DFT results

Within optB86b-vdW, Mg4Ge4SN7 [P1] (far pair) is found to have a computed widest gap in the density of states around EF of 2.260 eV and a computed energy separation between the highest filled and lowest empty states of 0.000 eV.